DFT results

We ran r2SCAN on r2SCAN+rVV10 geometries on a surface N atom (bonded to 2 Si, and to Si of the adsorbate; 0.3 Å below the adsorbate-free surface's top heavy atom) beside reacted SiH3(NMe2) (split into C2H8NSi (on N and Si) and H (on Si)) on clean (0001) surface of β-Si3N4 (coverage 0.67 per nm²) (remark: the surface is metastable, as it has a lower form; other products may be lower) and found that its ground-state Bader charge of N is -2.31 e and its net Bader charge of the core-ionized nitrogen atom, core-hole charge included is -1.73 e. We ran transition-state theory on PBEsol with r2SCAN+rVV10's prefactor on Ti_1 on W(100) (remark: the same calculation in r2SCAN+rVV10 missed its lab check on barriers) and found that its single-path hopping rate in the second most favorable direction at 25 °C is 2.4e-08 s⁻¹, its single-path hopping rate in the second most favorable direction at 100 °C is 0.00028 s⁻¹, its single-path hopping rate in the second most favorable direction at 250 °C is 12 s⁻¹ and its single-path hopping rate in the second most favorable direction at 400 °C is 4500 s⁻¹.